monoclinic C$_{5}$H$_{10}$N$_{2}$O$_{5}$ (C2/c, No. 15) (at 1 GPa) was studied in rVV10, where its conduction-band effective mass equals 6.98 m_0.
Within LDA, monoclinic Se$_{2}$Te (C2, No. 5) is found to have a conduction-band effective mass of 0.11 m_0.
Within HSE06+D3, C7H6ClNO2 (P-1) (remark: doubtful) is found to have a conduction-band effective mass of 4.32 m_0.
monoclinic YAgSe$_{2}$ (C2/m, No. 12) was studied in PBEsol, where its conduction-band effective mass equals 0.94 m_0.
Within SCAN, trigonal GaBN$_{2}$ (P3m1, No. 156) (-2% biaxial strain in the (0001) plane) is found to have a conduction-band effective mass of 0.37 m_0.
C11H15CuCl2N2O2 (P1) (at 1 GPa) was studied in rVV10 (remark: doubtful: the cell isn't fully relaxed), where its conduction-band effective mass equals 5.46 m_0.
Within N12, CH4N2Se (P21212) is found to have a conduction-band effective mass of 1.40 m_0.
Within HSE06, Ga3Al3Sb2PAs3 (Cm) (-1.5% uniaxial strain along [100]) is found to have a conduction-band effective mass of 0.25 m_0.
Within PBEsol, monoclinic Sr$_{2}$YBiO$_{2}$Te$_{3}$ (Cm, No. 8) is found to have a conduction-band effective mass of 0.59 m_0.
orthorhombic LaZrNO$_{2}$ (Pmma, No. 51) was studied in mBJ, where its conduction-band effective mass equals 1.56 m_0.
ScGaB2O6 (R-3) was studied in HSE06, where its conduction-band effective mass equals 1.59 m_0.
Within mBEEF, C26H8Br2F14N2O4 (P-1) (at 1 GPa) (remark: doubtful) is found to have a conduction-band effective mass of 2.40 m_0.
orthorhombic magnesium silicon nitride (Pna2$_{1}$, No. 33) (-0.8% uniaxial strain along [001]) was studied in HSE06, where its conduction-band effective mass equals 0.37 m_0.
Within r2SCAN, Zn2Zr3O8 (C2/m) is found to have a conduction-band effective mass of 0.75 m_0.
monoclinic magnesium metagermanate (P2$_{1}$/m, No. 11) (+3% uniaxial strain along [010], other dimensions held) was studied in rev-vdW-DF2, where its conduction-band effective mass equals 0.37 m_0.
hexagonal NaCaLuH$_{6}$ (P$\bar{6}$, No. 174) (+1.6% biaxial strain in the (11-20) plane) was studied in HSE06 (remark: doubtful), where its conduction-band effective mass equals 1.03 m_0.
triclinic ordered Na$_{0.25}$Li$_{0.75}$O (P1, No. 1) (P1 order) was studied in r2SCAN, where its conduction-band effective mass equals 1.05 m_0.
Within r2SCAN, monoclinic Y$_{4}$SiO$_{8}$ (C2/m, No. 12) is found to have a conduction-band effective mass of 0.57 m_0.
Zn2OCl2 (Fddd) (+0.5% uniaxial strain along [001]) was studied in r2SCAN, where its conduction-band effective mass equals 0.32 m_0.
Within AM05, trigonal Cd$_{5}$ZnS$_{3}$Se$_{3}$ (P3m1, No. 156) (-1.5% biaxial strain in the (10-10) plane) is found to have a conduction-band effective mass of 0.11 m_0.
orthorhombic C$_{5}$H$_{7}$Br$_{2}$N$_{5}$ (Pnma, No. 62) (on the lattice of C5H7Cl2N5) was studied in r2SCAN+D3(BJ)+SOC, where its conduction-band effective mass equals 2.29 m_0.
monoclinic scandium oxyiodide (C2/m, No. 12) was studied in revTPSS, where its conduction-band effective mass equals 1.50 m_0.
Within PBEsol, triclinic Zn$_{3}$CdGa$_{2}$N$_{2}$O$_{4}$ (P1, No. 1) (+1.5% uniaxial strain along [100]) is found to have a conduction-band effective mass of 0.12 m_0.
tetragonal BaZrPb$_{2}$O$_{6}$ (P4mm, No. 99) was studied in r2SCAN, where its conduction-band effective mass equals 0.22 m_0.
Within HSE06, tetragonal CuBGeS$_{4}$ (I$\bar{4}$, No. 82) is found to have a conduction-band effective mass of 0.39 m_0.
Within HSE06+D3(BJ), triclinic C$_{2}$H$_{7}$N$_{3}$S$_{2}$ (P$\bar{1}$, No. 2) is found to have a conduction-band effective mass of 1.86 m_0.
Within rVV10, triclinic C$_{7}$H$_{6}$N$_{4}$Te (P$\bar{1}$, No. 2) is found to have a conduction-band effective mass of 3.70 m_0.
Within PBEsol, scheelite strontium tungstate (+4.5% shear strain between [001] and [100]) is found to have a conduction-band effective mass of 2.95 m_0.
Within r2SCAN+D3(BJ), rhombohedral boron monoselenide (R$\bar{3}$m, No. 166) (at 1 GPa) is found to have a conduction-band effective mass of 0.33 m_0.
Within PBEsol, monoclinic ordered Sc$_{0.5}$Al$_{0.5}$N (C2/m, No. 12) is found to have a conduction-band effective mass of 0.34 m_0.
tetragonal LaYIn$_{2}$O$_{6}$ (P4/mmm, No. 123) was studied in PBEsol, where its conduction-band effective mass equals 0.65 m_0.
Within LDA, tetragonal Rb$_{2}$CdGeSe$_{4}$ (I$\bar{4}$, No. 82) is found to have a conduction-band effective mass of 0.24 m_0.